According to r2SCAN+rVV10, the (001) surface plane of Cr$_2$TiS$_4$ (#12) (d$_{slab}$ = 15.8 Å) (remark: doubtful: it includes the strain energy of another functional's geometry) has a surface energy per unit area of 1.42 J m-2.

At the r²SCAN level, the (110) surface of NbRuCoAl (P4mm) (8.7 Å film) (remark: doubtful: it includes the strain energy of another functional's geometry) shows a surface energy per unit area of 1.89 J m-2.

According to SCAN, the (010) surface plane of Cu$_2$GeSe$_3$ (copper germanium selenide) (#9) (d$_{slab}$ = 11.8 Å) (remark: doubtful: it includes the strain energy of another functional's geometry) has a surface energy per unit area of 0.42 J m-2.

At the WC level, the (010) surface plane of TiSi (titanium monosilicide) (#65) (d$_{slab}$ = 4.1 Å) (remark: doubtful: it includes the strain energy of another functional's geometry) shows a surface energy per unit area of 1.23 J m-2.

At the rSCAN level, the (110) surface of AlSb (F-43m) (17.6 Å film) (remark: doubtful: it includes the strain energy of another functional's geometry) shows a surface energy per unit area of 0.65 J m-2.

According to SevenNet-l3i5 (machine-learned potential), the (110) surface plane of B2 PtAl (#221) (d$_{slab}$ = 13.0 Å) has a surface energy per unit area of 0.84 J m-2.

According to SCAN, the (11$\bar{2}$0) surface plane of Cs$_6$O$_2$ICl (#187) (d$_{slab}$ = 16.2 Å) (remark: doubtful: it includes the strain energy of another functional's geometry) has a surface energy per unit area of 0.09 J m-2.

At the MACE-MPA-0 (machine-learned potential) level, the (0001) surface plane of Al$_2$S$_3$ (aluminum sulfide) (#167) (d$_{slab}$ = 10.9 Å) shows a surface energy per unit area of 0.09 J m-2.

At the RPBE level, the (10$\bar{1}$0) surface plane of HfTa$_2$O$_6$ (#164) (d$_{slab}$ = 12.6 Å) (remark: doubtful: it includes the strain energy of another functional's geometry) shows a surface energy per unit area of 0.22 J m-2.

At the LDA level, the (100) surface plane of InAl$_2$P$_3$ (#44) (d$_{slab}$ = 5.9 Å) (remark: doubtful: it includes the strain energy of another functional's geometry) shows a surface energy per unit area of 1.04 J m-2.

According to LDA, the (100) surface of Pd3Ag (I4/mmm) (7.8 Å film) (remark: doubtful: it includes the strain energy of another functional's geometry) has a surface energy per unit area of 1.93 J m-2.

According to PBE, the (100) surface plane of CdZn$_4$SSe$_4$ (#44) (d$_{slab}$ = 6.1 Å) has a surface energy per unit area of 0.34 J m-2.